First-principles data

At the r²SCAN level, the Ca-Pd-Al compound CaPd₂Al₃ (P6/mmm) shows a plasma frequency ω_p of 4.3 eV, a Fermi velocity v_F (rms) of 0.57 ×10⁶ m/s, a logarithmic average phonon frequency ω_log of 19 meV, a coupling-weighted RMS phonon energy of 24 meV, a product λ⟨ω²⟩ of electron-phonon coupling strength and mean-square phonon energy of 200 meV² and a phonon energy at 50% of the integrated e-ph coupling strength λ of 18 meV.
At the r²SCAN level, the Ti-Ru-Zn compound Ti₄Ru₅Zn (P4/mmm) shows a plasma frequency ω_p of 4.7 eV, a Fermi velocity v_F (rms) of 0.53 ×10⁶ m/s, a density of states at the Fermi level for both spins of 0.43 per eV per atom, an electron-phonon coupling parameter λ_ep of 0.29, an electron-phonon coupling parameter for transport of 0.26 and a phonon energy at which the cumulative transport electron-phonon coupling reaches half its total of 19 meV.
According to r²SCAN, Ti₃SiC (Cmcm) has a Drude plasma frequency in the a direction of 5.3 eV, a plasma energy ħω_p in the b direction of 2.6 eV and a plasma frequency ω_p along c of 3.1 eV.
According to r²SCAN, CaRh₆As₄ (calcium rhodium arsenide) (P6̄m2) has a plasma frequency ω_p of 3.1 eV, a Fermi velocity v_F (rms) of 0.34 ×10⁶ m/s, a logarithmic average phonon frequency ω_log of 15 meV, a coupling-weighted RMS phonon energy of 18 meV, a product λ⟨ω²⟩ of electron-phonon coupling strength and mean-square phonon energy of 160 meV² and a phonon energy at 50% of the integrated e-ph coupling strength λ of 16 meV.
According to r²SCAN, the Ti-Cu-Ag compound Ti₈CuAg₃ (P4/mmm) has a Drude plasma frequency in the a direction of 3.3 eV and a plasma frequency ω_p along c of 2.4 eV.
According to PBEsol with spin–orbit coupling, delta-SnAu has a plasma frequency ω_p of 7.0 eV, a Fermi velocity v_F (rms) of 1.12 ×10⁶ m/s, a density of states at the Fermi level for both spins of 0.34 per eV per atom, an electron-phonon coupling parameter λ_ep of 0.49, an electron-phonon coupling parameter for transport of 0.51 and a phonon energy at which the cumulative transport electron-phonon coupling reaches half its total of 5.9 meV.
At the r²SCAN level, the Y-In compound Y₃In₅ (Cmcm) shows a plasma frequency ω_p of 3.2 eV, a Fermi velocity v_F (rms) of 0.47 ×10⁶ m/s, a density of states at the Fermi level for both spins of 0.45 per eV per atom, an electron-phonon coupling parameter λ_ep of 0.38, an electron-phonon coupling parameter for transport of 0.38 and a phonon energy at which the cumulative transport electron-phonon coupling reaches half its total of 11 meV.
At the PBEsol with spin–orbit coupling level, the La-Pd-Sn compound LaPdSn (P6̄2m) shows a plasma frequency ω_p of 2.1 eV, a Fermi velocity v_F (rms) of 0.38 ×10⁶ m/s, a logarithmic average phonon frequency ω_log of 11 meV, a coupling-weighted RMS phonon energy of 12 meV, a product λ⟨ω²⟩ of electron-phonon coupling strength and mean-square phonon energy of 23 meV² and a phonon energy at 50% of the integrated e-ph coupling strength λ of 11 meV.
At the r²SCAN level, C15 ZrMo2 (Fd-3m) shows a plasma frequency ω_p of 5.1 eV, a Fermi velocity v_F (rms) of 0.60 ×10⁶ m/s, a logarithmic average phonon frequency ω_log of 19 meV, a coupling-weighted RMS phonon energy of 21 meV, a product λ⟨ω²⟩ of electron-phonon coupling strength and mean-square phonon energy of 130 meV² and a phonon energy at 50% of the integrated e-ph coupling strength λ of 21 meV.
At the PBEsol with spin–orbit coupling level, B33 HfNi (Cmcm) shows a Drude plasma frequency in the a direction of 4.2 eV, a plasma energy ħω_p in the b direction of 3.7 eV and a plasma frequency ω_p along c of 3.4 eV.
According to r²SCAN, B11 AgZr (P4/nmm) has a Drude plasma frequency in the a direction of 4.6 eV and a plasma frequency ω_p along c of 4.2 eV.
According to GGA-PBEsol, the Gd-Al compound GdAl (Pbcm) has an ω_p for majority-spin electrons of 1.4 eV, a majority-spin density of states at the Fermi level of 0.33 per eV per atom, a λ (majority spin) of 0.41, a majority-spin transport electron-phonon coupling constant of 0.42, a plasma frequency of the minority-spin carriers of 1.7 eV and a minority-spin DOS at E_F of 0.55 per eV per atom.
At the r²SCAN level, SrZr₄Se₈ (strontium zirconium selenide) (R3̄m) shows a Drude plasma frequency in the a direction of 3.3 eV and a plasma frequency ω_p along c of 0.83 eV.
According to r²SCAN, NbVP (Pnma) has a Drude plasma frequency in the a direction of 4.7 eV, a plasma energy ħω_p in the b direction of 4.0 eV and a plasma frequency ω_p along c of 3.9 eV.
At the r²SCAN level, Ti₃CSe (Cmcm) shows a plasma frequency ω_p of 2.5 eV, a Fermi velocity v_F (rms) of 0.28 ×10⁶ m/s, a density of states at the Fermi level for both spins of 0.40 per eV per atom, an electron-phonon coupling parameter λ_ep of 0.36, an electron-phonon coupling parameter for transport of 0.36 and a phonon energy at which the cumulative transport electron-phonon coupling reaches half its total of 28 meV.
According to r²SCAN, Nb₃S₄ (niobium sulfide) (P6₃/m) has a plasma frequency ω_p of 1.7 eV, a Fermi velocity v_F (rms) of 0.19 ×10⁶ m/s, a density of states at the Fermi level for both spins of 0.61 per eV per atom, an electron-phonon coupling parameter λ_ep of 0.79, an electron-phonon coupling parameter for transport of 1.18 and a phonon energy at which the cumulative transport electron-phonon coupling reaches half its total of 16 meV.